DFT results

DFT-PBEsol run on ScLuLa6O2 [Fm-3m, cubic], +0.5% (001) biaxial strain finished: atomic volume = 25.9 A^3/atom
DFT-PBEsol run on Cd5SSe3Te [R3m], +1.2% uniaxial strain along [11-20] finished: atomic volume = 28.6 A^3/atom
DFT-PBEsol run on Zn2Au2La [I4/mmm, tetragonal], uniaxial strain ε = +0.5% along [001] finished: min. optical phonon freq. at Γ (imag. as negative) = 57.63 cm-1
DFT-PBEsol run on AgZnAsO4 [Cmcm, orthorhombic] finished: electron band mass = 0.25 mₑ
DFT-r2SCAN run on Al3ZnBa [I4mm, tetragonal] finished: ρ0 × λ (∥ c) = 25.96 10⁻¹⁶ Ω m²
DFT-HSE06 run on AgZn2GaSe4 [I-42m], -1.2% uniaxial strain along [110] finished: min. optical phonon freq. at Γ (imag. as negative) = 48.57 cm-1
DFT-r2SCAN run on Sc2CF2 [P-3m1] finished: atomic volume = 12.6 A^3/atom
HSEsol run on Si5C [P-6m2, hexagonal], uniaxially strained by -3% along [1-100], zero transverse strain finished: calculated bandgap energy = 0.00 eV